Formula  Space group  System  Functional  Frequency below which heat is carried in 100 nm grains (50%) [cm-1]  Frequency below which heat is carried in 100 nm grains (90%) [cm-1]
ZnMn3Cr8S16  R3m  at 300 K  r²SCAN  78  189
Y2GeO4(CO3)  P-1  at 600 K  r²SCAN  71  260
CuGaSeS  Cc  at 300 K  r²SCAN  51  102
trigonal AsGeInS  P3m1  evaluated at temperature T = 600 K  r2SCAN+rVV10  66  111
La2CuP2O  C2/m  at 600 K  r²SCAN  63  152
AuInSe2  P42/m  at 300 K  r2SCAN+rVV10  28  109
orthorhombic BeNa₂Se₂  Ibam  evaluated at temperature T = 300 K  r²SCAN  55  195
B1 zinc oxide  -  evaluated at temperature T = 300 K  r²SCAN  140  308
monoclinic As₂MgO₈Sn  C2/m  evaluated at temperature T = 300 K  r²SCAN  94  243
Y4C7  P21/c  at 600 K  r²SCAN  77  210
triclinic erbium selenite  P1̄  evaluated at temperature T = 600 K  r²SCAN  39  177
hexagonal vanadium monoselenide  P6₃/mmc  evaluated at temperature T = 600 K  r²SCAN  115  176
Zr2Te  Pnma  at 300 K  r²SCAN  66  131
orthorhombic BCrNO  Pmc2₁  evaluated at temperature T = 300 K  r²SCAN  208  440
orthorhombic ErISe  Pmmn  evaluated at temperature T = 600 K  r2SCAN+rVV10  51  141
monoclinic KNiGa₂(PO₄)₃·2H₂O  C2/c  evaluated at temperature T = 300 K  r2SCAN+U  59  250
half-Heusler RhSbTi  -  evaluated at temperature T = 600 K  r²SCAN  86  178
wurtz-stannite Cu₂MnS₄Si  -  evaluated at temperature T = 300 K  r²SCAN  49  86
tetragonal BeSe₂Zn  P4̄m2  evaluated at temperature T = 600 K  r²SCAN  78  156
tetragonal Ga₃Rb  I4̄m2  evaluated at temperature T = 300 K  r²SCAN  43  94
vacancy-ordered double perovskite Cs2SnCl6  Fm-3m  at 300 K  r2SCAN+rVV10  33  67
AgZnFeF6  P-31c  at 300 K  r2SCAN+U  49  205
rhombohedral O₁₂Sc₆Se  R3̄  evaluated at temperature T = 300 K  r²SCAN  109  300
monoclinic Ca₂InO₆Sb  P2₁/c  evaluated at temperature T = 600 K  r²SCAN  78  385
tetragonal Cs₂Cu₂Se₄Ti  P4₂/mcm  evaluated at temperature T = 300 K  r2SCAN+rVV10  44  95
LaCuO3  Pbcm  at 300 K  r²SCAN  78  238
monoclinic AsBaS₄Tl  P2₁/m  evaluated at temperature T = 300 K  r2SCAN+rVV10  23  222
tetragonal Al₂AsBi  I4̄2d  evaluated at temperature T = 600 K  r2SCAN+rVV10  49  120
orthorhombic Bi₂CoO₈Ru  Cmmm  evaluated at temperature T = 600 K  r2SCAN+U  85  192
orthorhombic GaNiS₂  I2₁2₁2₁  evaluated at temperature T = 300 K  r²SCAN  68  134
tetragonal GeHf₃  P4₂/n  evaluated at temperature T = 300 K  r²SCAN  50  106
rhombohedral O₆RhSr₃Tb  R3̄c  evaluated at temperature T = 300 K  r²SCAN  81  196